Simulation summary

DFT-LDA predicts that orthorhombic Hf3SnO8 (space group Amm2) (+3.6% (001) biaxial strain) has an energy difference ΔE with respect to the unstrained lattice of 47.93 meV per atom and an avg. in-plane stress (+ = tension) of 19.22 GPa.
PET-OMat-S+D3(BJ) (machine-learned potential) gives W2Mo2SSe7 (space group Pm) (+4.5% biaxial strain in the (001) plane) an energy difference ΔE with respect to the unstrained lattice of 51.31 meV per atom and an avg. in-plane stress (+ = tension) of 8.813 GPa.
rigid-ion Morse (force field) gives tetragonal Ba2ZrTiO6 (space group P4/mmm) (uniaxial [001] strain of -1%) an energy difference ΔE with respect to the unstrained lattice of 1.122 meV per atom and a σ (uniaxial, tension positive) of -2.633 GPa.
DFT (PBE) predicts that Sr2CaO3 (space group P-3m1) (-2.4% biaxial strain in the (0001) plane) has an energy difference ΔE with respect to the unstrained lattice of 12.12 meV per atom and an avg. in-plane stress (+ = tension) of -4.897 GPa.